1. rutile HfO2 [P42/mnm]: PBEsol calculated smallest direct gap 3.832 eV [measured: HfO2 (phase not stated): smallest direct gap 5.9 eV]